According to rev-vdW-DF2, Bi on Sn's site in free-standing monolayer 1T-SnSe2 (remark: its spin or shape changed in this method; such values missed their lab check) has a trap level E$_t$ − E$_v$ (+2/+1) of -0.61 eV, a trap depth E$_c$ − E$_t$ (+2/+1) of 1.33 eV and a position of the +2/+1 defect transition level relative to E$_{vac}$ of -6.79 eV.
According to optB88-vdW//r2SCAN+rVV10, tetrakis(tert-butoxo)hafnium adsorbed on a-Si$_3$N$_4$ with an areal density of 4.3 per nm² for NH$_2$ and 4.3 per nm² for NH (2.33 nm² supercell) (remark: not checked against measurements; one patch of a glass that a learned potential made; the slab has a lower form) has a molecular adsorption energy (negative if bound) of -1.64 eV.
At the LDA level, wurtzite GaN with B on 20.8% of the cation sites (stress-free, one quasi-random Ga38B10N48 cell, single domain) (remark: not checked against measurements) shows a piezoelectric coefficient e$_{31}$ of -0.44 C/m2, a piezoelectric coefficient e$_{15}$ of -0.30 C/m2 and an effective thin-film piezoelectric coefficient e$_{31}$,f of -0.23 C/m2.
At the scalar-relativistic PBE0 level, a single gas-phase pair of neutral Lu and Tl atoms (collision treated classically, repulsive wall only, lowest state found, as a function of relative translational energy) (remark: not checked against measurements) shows a momentum-transfer cross section at 100 eV of 5.79 Å², a momentum-transfer cross section at 300 eV of 3.75 Å², a momentum-transfer cross section at 1000 eV of 2.22 Å² and a momentum-transfer cross section at 3000 eV of 1.30 Å².
According to HSE06 on r2SCAN geometries, an O atom (bonded to 2 Ga and 1 Zn at 1.85 to 1.88 Å) in amorphous In-Ga-Zn-O (In:Ga:Zn = 1:3:2) (pristine structure from quench run 2) (remark: such values missed their lab check; a learned potential made the glass) has a ¹⁷O quadrupolar coupling constant C_Q of 5.47 MHz.
At the harmonic transition-state theory on RPBE//rev-vdW-DF2 level, the dissociation step *CHCCH → *CHC + *CH on the (10-11) facet of Ru (remark: no saddle, as the path falls straight to the products) shows a log10(k$_f$/s⁻¹) at 200 °C of 5.1, a log10(k$_f$/s⁻¹) at 300 °C of 6.5, a log10(k$_f$/s⁻¹) at 400 °C of 7.4 and a log10 k$_b$ (s⁻¹ per site, unit coverages) at 300 °C of -0.4.
According to PBE0-D3(BJ)//ωB97X-D3(BJ), the electron-induced heterolytic cleavage LaCl$_2$I → LaClI⁺ + Cl⁻ in the gas phase (remark: not checked against measurements) has a thermodynamic energy threshold E$_{thr}$ at 0 K of 7.65 eV.
According to LAK on r2SCAN geometries, a Ga atom (neighbours O at 1.78, 1.85 and 1.87 Å; nearest metal Zn at 2.81 Å; 1.7 Å from the defect) with the most spin in its sphere at an O vacancy (charge +1; the missing O was bonded to 2 In, 1 Ga and 1 Zn; nearest metals Ga at 1.7 Å, In at 2.4 Å, Zn at 2.6 Å, In at 2.8 Å and Zn at 3.2 Å) in a-InGaZnO$_4$ (remark: not checked against measurements; a learned potential made the glass; the isotropic part lacks core polarization; this form is never the stable one in HSE06) has an isotropic hyperfine coupling a$_{iso}$ of gallium-69 of 1661 MHz, a smallest-magnitude principal component of the ⁶⁹Ga HFC tensor of 1593 MHz, a gallium-69 principal hyperfine parameter A of intermediate magnitude of 1595 MHz and a principal ⁶⁹Ga hyperfine coupling constant of largest magnitude of 1795 MHz.
According to r2SCAN, an In atom (neighbours O at 2.10, 2.13, 2.15 and 2.17 Å; nearest metal Zn at 3.01 Å; 2.05 Å from the defect) with the most spin in its sphere at an O vacancy (charge +1; the missing O was bonded to 1 In and 3 Zn; nearest metals Zn at 1.8 Å, In at 2.0 Å, Zn at 2.5 Å, Zn at 2.8 Å and Zn at 3.7 Å) in amorphous In-Ga-Zn-O (In:Ga:Zn = 5:1:6) (remark: a learned potential made the glass; it may ionize in a larger cell; this form is never the stable one in HSE06) has a s-like net spin within the atom's PAW radius of 0.086 electrons, an on-site p spin magnetisation within the PAW radius of 0.068 electrons and a d-orbital spin population in the atom's PAW sphere of 0.012 electrons.
According to PBEsol ΔSCF on r2SCAN geometries, an added O atom (bonded to 3 Hf at 2.10 to 2.20 Å and 1 Ti at 2.16 Å; 2.1 Å into the monoclinic HfO2(010) from the electrode's outer plane) at interstitial O (2.1 Å into the monoclinic HfO2(010) from the electrode's outer plane) in a stack of (010)-oriented monoclinic HfO$_2$ between two (001)-oriented TiN electrodes (remark: atoms' shifts narrowly missed their lab check; one small model of the interface; the stack has a lower, rebuilt form; includes a wider rearrangement of the stack; atoms move off their sites; the shift's zero is unsure by a few tenths of an eV) has a ΔBE(O 1s) vs. the defect-free m-HfO$_2$(010) mean at 3–5.5 Å from the metal of 0.21 eV, an O 1s core-level shift in the initial-state approximation, referenced to the average over sites 3–5.5 Å from the metal in defect-free m-HfO$_2$(010) of 0.40 eV and a final-state contribution to the O 1s core-level shift relative to the average line 3 to 5.5 Å from the metal in defect-free monoclinic HfO$_2$(010) of -0.19 eV.
According to HSE06-D3(BJ) on r2SCAN+rVV10 geometries, a single Br atom on a freestanding h-BN monolayer with one B vacancy (in its as-landed position) has a size of the largest atomic moment that opposes the main one (in its PAW sphere) of 0.61 μB, a size of the largest atomic moment (in its PAW sphere) of 0.62 μB and a computed E$_{gap}$(Γ) for a sheet supercell of 71 atoms of 2.72 eV.
According to harmonic transition-state theory on r2SCAN+rVV10//rev-vdW-DF2, N$_2$H$_4$* → 2 NH$_2$* on acac-precovered Rh(111) (1.3 acac/nm²) (1.57 nm² cell, acac: acetylacetonate) (remark: the same calculation in rev-vdW-DF2 missed its lab check on clean surfaces' barriers; the slab's lower magnetic state isn't used) has a log10(k$_f$/s⁻¹) at 200 °C of 7.9, a log10(k$_f$/s⁻¹) at 300 °C of 8.9, a log10(k$_f$/s⁻¹) at 400 °C of 9.6 and a log10 k$_b$ (s⁻¹ per site, unit coverages) at 300 °C of -2.7.
At the LAK on r2SCAN geometries level, an In atom (neighbours O at 2.12, 2.13, 2.15, 2.22 and 2.26 Å; H at 1.83 Å; nearest metal Ga at 3.06 Å; 1.83 Å from the defect) at interstitial H (charge -1; as H on metal; nearest metals In at 1.8 Å, Ga at 2.3 Å, Ga at 2.9 Å, In at 3.0 Å and Ga at 3.2 Å) in amorphous InGaO_x (In/Ga = 1/1) (remark: such values missed their lab check, which had only other elements; a learned potential made the glass; usually not the lowest form at this charge) shows a QCC C_Q for In-115 of -175 MHz and an asymmetry parameter η of the electric field gradient tensor of 0.40.
According to a collision-limit estimate on CCSD(T)//PBE0-D3(BJ), the gas-phase reaction Ca(OiPr)2 → Ca(OiPr) + OiPr (remark: not checked against measurements) has an upper-bound log10 k(p→∞) at 200 °C, with k in s⁻¹ of -27.4, an upper-bound log10 k(p→∞) at 300 °C, with k in s⁻¹ of -19.4 and an upper-bound log10 k(p→∞) at 400 °C, with k in s⁻¹ of -13.8.
At the r2SCAN+rVV10 level, the P21/c monoclinic phase of Hf$_{0.5}$Zr$_{0.5}$O$_2$ with Ce dopants occupying 6.25% of cation sites (0 GPa, Hf$_{15}$Zr$_{15}$Ce$_2$O$_{64}$ quasirandom supercell, single configuration) (remark: not checked against measurements) shows a ΔE relative to the polar Pca2_1 phase of -23.9 meV per formula unit.
According to optB88-vdW//r2SCAN+rVV10, the reaction [C2H3O2]* + Hf(OtBu)4 → OtBu* + [C2H3O2]Hf(OtBu)3* (Hf(OtBu)4 = tetrakis(tert-butoxo)hafnium) at a full inhibitor layer of acetic acid (bound by AcOH + OH* → C2H3O2* + H2O; 6.7 per nm²) on amorphous HfO$_2$ with 6.7 OH/nm² (1.19 nm² supercell) (remark: not checked against measurements; one patch of a glass that a learned potential made; other bonds change too) has a ΔE$_r$ for forming the adsorbed products from the non-interacting reactants of 0.39 eV.
According to B3LYP-D4/C-PCM, the fourth transition state in the aqueous cleavage of the Si-O bond of Si(CH3)(OH)2-OSi(OH)3 (a cluster model of a low-k organosilicate) by HF with H3O⁺ (3 further explicit waters, etchant at 1 mol/L, its parts already together, associative path; at this point: Si-O breaks) has a Si–O distance to the leaving group of 2.250 Å and a magnitude of the imaginary wavenumber of 83 cm⁻¹.
At the rev-vdW-DF2//r2SCAN+rVV10 level, the reaction HBr(g) → Br(surface) + 1/2 H2(g) on initially bare Si(100), with buckled dimers (p(2×2)), after adsorbing 5.1 Br per nm² (1.18 nm² cell) (remark: r2SCAN+rVV10 missed its lab check on metals) shows a ΔE$_r$ averaged over coverage from 0 to this value of -1.81 eV.
According to PBEsol, B2 AgMg has an a of 3.2831 Å. When it is measured, a = 3.305 Å (CsCl type (B2)).
At the detailed balance with unit sticking on rev-vdW-DF2 level, MoO$_2$Cl$_2$ on the (110) surface of molybdenum (remark: this method missed its lab check on binding energies) shows a base-10 logarithm of the desorption rate constant in s⁻¹ at 200 °C of -34.4, a base-10 logarithm of the desorption rate constant in s⁻¹ at 300 °C of -25.3 and a base-10 logarithm of the desorption rate constant in s⁻¹ at 400 °C of -18.9.
At the rev-vdW-DF2 level, the reaction SiCl2CH3* → CH3* + SiCl2* on Co/Si-terminated CoSi(100) (remark: not checked against measurements) shows a reaction energy with each species adsorbed separately of 0.40 eV.
At the RPBE//rev-vdW-DF2 level, CH$_2$C(C)C* → CHC(C)C* + H* on Ni(111) (remark: not checked against measurements) shows a reaction energy with each species adsorbed separately of 0.80 eV.
At the PBEsol on r2SCAN geometries level, amorphous TaN with one Ta atom replaced by Cu (site-averaged) (remark: not checked against measurements; a learned potential made the glass; some hops differ from the host atom's; only 1 site gave a value; sites were chosen for an easy hop of the host's atom) shows an attractive interaction energy with a neighbouring Ta vacancy (negative if repulsive) of 0.31 eV.
According to r2SCAN, wurtzite Al$_{0.75}$Sc$_{0.25}$N containing 8.33 at.% yttrium relative to total cations ((0001) layer biaxially strained by +1%, one Al$_{32}$Sc$_{12}$Y$_4$N$_{48}$ quasirandom cell, no configurational averaging) (remark: not checked against measurements) has a lattice constant a of 3.320 Å and a cell length c of 4.990 Å.
At the ωB97M-V//ωB97X-D3(BJ) level, the gas-phase ion-pair formation e⁻ + GeH2(NH3) → GeH2⁻ + NH3⁺ + e⁻ (remark: not checked against measurements) shows a thermodynamic energy threshold E$_{thr}$ at 0 K of 9.98 eV.
According to PBE0-D3(BJ)//ωB97X-D3(BJ), gaseous MoI5 (name: molybdenum pentaiodide) (remark: not checked against measurements) has an IE_v of 7.88 eV and an adiabatic electron affinity (EA_a) of 4.07 eV.
At the rev-vdW-DF2//r2SCAN+rVV10 level, the reaction Ga(hfac)2* + F* + Hhfac(g) → Ga(hfac)3* + HF(g) at the added Ga atom (originally bonded to 6 F) on (01-12) surface of GaF$_3$ with one extra GaF$_3$ unit (2.01 nm² surface cell) (remark: not checked against measurements; a state may be metastable) shows a ΔE$_{uptake}$ of the ligand of 0.42 eV.
According to CCSD(T)//ωB97X-D3(BJ), the gas-phase dissociative electron attachment e⁻ + AlCl(NCO) → AlCl + NCO⁻ (remark: not checked against measurements) has a thermodynamic energy threshold E$_{thr}$ at 0 K of -0.45 eV.
At the r2SCAN+rVV10 level, (1,3-cyclohexadiene)(p-cymene)ruthenium adsorbed on bare W(110) slab (1.13 nm² supercell) (remark: crowded by its periodic images; the adsorbed molecule has a nearly broken bond) shows a shortest ruthenium–tungsten distance, from the molecule to the surface of 2.52 Å, a shortest carbon–tungsten distance, from the molecule to the surface of 2.21 Å, a shortest hydrogen–tungsten distance, from the molecule to the surface of 2.00 Å, a maximum Ru-C bond elongation upon adsorption of 72 % and a net QTAIM (Bader) charge of the adsorbed species of -2.00 e.
According to r2SCAN+rVV10, ZrCl$_4$ adsorbed on the hydroxylated (010) surface of β-Ga$_2$O$_3$ bearing 5.8 terminal OH/nm² and 5.8 bridging OH/nm² (0.73 intact molecules per nm²) (remark: partly dissociated, with a bond stretched by over 18%; at best metastable, as a reacted form is lower in r2SCAN+rVV10) has an energy cost of deforming the surface to its adsorbed geometry of 2.57 eV, an adsorbate contribution to the deformation energy of 3.40 eV, an interaction energy of the deformed adsorbate and surface of -8.47 eV, a change in nonlocal dispersion energy on adsorption of -0.69 eV, a ZPE change on adsorption of 0.04 eV and a largest harmonic wavenumber of the adsorbed species of 397 cm⁻¹.
At the scalar-relativistic r2SCAN level, a single gas-phase pair of neutral As and Lu atoms (lowest state identified, spin-unrestricted SCF) shows a net unpaired electron count at an internuclear distance of 1.4 Å of 0.00, a net unpaired electron count at an internuclear distance of 1.8 Å of 0.00, a net unpaired electron count at an internuclear distance of 2 Å of 0.00 and a net unpaired electron count at an internuclear distance of 2.2 Å of 0.00.
According to ωB97M-V//r2SCAN+rVV10, the reaction C8H17S* + H* → OctSH at a full inhibitor layer of 1-octanethiol (bound by OctSH + OH* → C8H17S* + H2O; 4.5 per nm²) on amorphous Al$_2$O$_3$ with 7.2 OH/nm² (1.11 nm² supercell) (remark: r2SCAN+rVV10 missed its lab check on layers' densities and losses; one patch of a glass that a learned potential made; the slab has a lower form) has a ΔE$_r$ (products adsorbed on the surface) of 0.68 eV, an energy of reaction to the separated products of 2.00 eV and a ΔE$_{des}$ (gaseous product) of 1.31 eV.